Calculated properties

## oxygen vacancy near the interface of (110)-oriented GaAs with HfO$_{2}$, in amorphous HfO$_{2}$, 4.2 Å from interface 1, where the upper (110) face of GaAs meets HfO$_{2}$, with 4 bonds to Hf
HSE results
remark: one site in one model; one charge is only metastable; the glass itself may hold the carrier; includes a wider rearrangement of the stack; this method missed its lab check
E$_{T}$,vert(-1→0) − E$_{V}$(GaAs): 0.64 eV
relaxation energy after the vertical transition from charge -1 to 0: 0.78 eV
1D configuration coordinate offset ΔQ, charge states 0/-1: 3.9 amu^½ Å